Computed values

LAK on r2SCAN geometries gives an O atom (bonded to 2 In and 1 Ga; to 3 In and 1 Ga without the defect; 3.66 Å from the defect) at interstitial H (charge +1; as a hydroxyl; nearest metals Ga at 2.4 Å, Ga at 2.6 Å, In at 2.7 Å, In at 2.8 Å and Ga at 2.9 Å) in amorphous InGaZnO₄ generated with a cooling rate of 270 K/ps (remark: such values missed their lab check; a learned potential made the glass) an electric quadrupole coupling constant C_Q of the O-17 nucleus of 3.12 MHz.